2H-AuAlO2 (P63/mmc) by r2SCAN+U+rVV10 => computed least direct gap 2.09 eV
beta-K2SO4-type Ba₂SiO₄ by r²SCAN => depth of the self-trapped hole's level 1.95 eV, hole self-trapping energy 0.72 eV, depth of the level of a hole self-trapped on O 1.95 eV
double perovskite ReFeMn₂O₆ by r2SCAN+U => formation energy -1.83 eV per atom
chalcopyrite ZnGeSb₂ by evGW0 from r2SCAN => least direct gap by evGW0 0.76 eV
CaC₄N₆ (Pnnm) by r2SCAN+rVV10 => net magnetic moment 0.00 μB per atom
In₃BiTe₂ (I4/mmm), (1 1 0) surface by the study of adsorption in HSE06+D4 (starting from r2SCAN+rVV10's structures) => adsorption energy of CO by HSE06+D4 -0.14 eV
schafarzikite-type MgSb₂O₄ by HSE06 => computed least direct gap 3.41 eV, computed band gap with spin-orbit coupling 3.39 eV
La4CuO7 (C2/m) by r2SCAN+rVV10 => elongation of the equilibrium shape 1.1, flatness of the equilibrium shape 1.1, share of the equilibrium shape on its main form of face 50 %, mean surface energy of the equilibrium shape 1.041 J/m², formation energy of a 5 nm particle -3.135 eV per atom
zinc-blende GaAs (F-43m) by HISS => computed band gap by HISS 1.73 eV, computed excess of the least direct gap over the band gap by HISS 0.00 eV [lab value: band gap 1.43 eV (zincblende)]
PtRh₂₄Co₂₃As₂₄ (Pm) by r²SCAN => density 10.29 g/cm³, energy above competing phases 126 meV/atom, cohesive energy 4.61 eV/atom, states at Fermi level 0.54 per eV per atom
Pt₅Rh₄ (I4/mmm) by r²SCAN => largest atomic moment 0.83 μB, magnetisation 0.43 T, size of the spin polarisation at Fermi level 28 %, lead of parallel spins over the best other order 9 meV per magnetic atom
Ru₇B₃ (P6₃mc) by r²SCAN => shear modulus 117 GPa, Young's modulus 312 GPa
Mn3In2F8 (C2/m) by r2SCAN+U+rVV10 => density 3.91 g/cm³, energy above competing phases 88 meV/atom
GaRbSe₃ (P2₁/c) by r2SCAN+rVV10 => density 4.29 g/cm³, energy above competing phases 29 meV/atom, cohesive energy 3.28 eV/atom
Zr32IrTe31 (Cm) by r²SCAN (remark: the magnetic order is undecided) => net magnetic moment 0.01 μB per atom
SnRhNiMn (F4̄3m) by r²SCAN => volume 14.7 Å³ per atom